Task: estimate the r²SCAN+SOC result for B1 UAs (001) (11.4 Å film).
Answer: calculated electronic band gap 0.00 eV
Experimentally, bulk UAs (Fm-3m) has a band gap of 0 eV (a metal, no gap).

Q: What does PBEsol+SOC give for La2CeSn3Bi6 (C2/m)?
A: The calculated electronic band gap is 0.00 eV.

Q: What does PBEsol+DMFT give for NiCo3Al2 (P4/mmm)?
A: The calculated electronic band gap is 0.00 eV.

Q: What does HISS give for ScGa2AlO6 (001) (C2/c) (10.3 Å film)?
A: The calculated electronic band gap is 5.18 eV.